Computed values

bare Si(100) slab with p(2×2) dimer buckling, In atom (bonded to Cl, and to 2 Si of the surface) of intact adsorbed InCl3, at a coverage of 0.85/nm² / r2SCAN+rVV10 (remark: partly dissociated, with a bond stretched by over 18%; at best metastable, as a reacted form is lower) / bond length In-Cl 2.34 Å / bond length In-Si (to the surface) 2.79 Å / height above the adsorbate-free surface's top heavy atom 1.8 Å